Simulation summary

Ta3Ru4Al intermetallic (R-3m, no. 166), (11-20) surface plane, 6.6 Å thick / hybrid DFT (HSE06) / DOS within ~0.2 eV of EF: 0.394 states/eV per atom
HfRuNiSi2 (I-4m2), (100) surface, 5.7 Å film / DFT (PBEsol) / electron work function: 4.61 eV
NbMo3As6 (niobium molybdenum arsenide) (Cm, no. 8), neutral Nb_As (site 6 of 6), calculated in a cell of 30 atoms / hybrid DFT (HSE06) / DOS within ~0.4 eV of EF: 0.351 states/eV per atom
As3SeS2Cl3 (R3, no. 146) / rVV10 / volume per atom: 23.6 A^3/atom
K2SBr6 (Fm-3m) / PET-MAD-S 1.6+D3(BJ) (machine-learned potential) / ν_VRH: 0.292 / vL (polycrystal): 2.870 km s⁻¹ / vt (polycrystal): 1.557 km s⁻¹ / Debye temperature from elastic wave velocities: 167.4 K
BaLa4 (I4/mmm) / DFT (r2SCAN) / DOS within ~0.2 eV of EF: 1.495 states/eV per atom
KNbO3 (P4mm), Ru substituting for Nb, 1 in 8 / optB88-vdW / cell spin magnetic moment: 3.002 μ_B / maximum spin magnetic moment on a single atom: 1.716 μ_B
Ti3Al (trititanium aluminide) (Pm-3n, no. 223), Hg_Al, 1 in every 8 substituted / DFT (PBEsol) / DOS within ~0.4 eV of EF: 1.353 states/eV per atom
PdCu4In intermetallic (F-43m, no. 216), Sn_In, 1 in every 4 substituted / vdW-DF3-opt2 / DOS within ~0.4 eV of EF: 0.365 states/eV per atom
LaInO (P4/nmm), (100) surface, 8.1 Å film / HISS+SOC (remark: doubtful: it includes the strain energy of another functional's geometry) / E_surf: 0.71 J/m2
NpS2 (neptunium sulfide) (P4/nmm, no. 129), (001) surface plane, 7.5 Å thick / DFT (LDA) / electron work function: 4.67 eV
SrCa2Pd2 (P4/mbm), (100) surface, 3.9 Å film / DFT (r2SCAN) / electron work function: 2.45 eV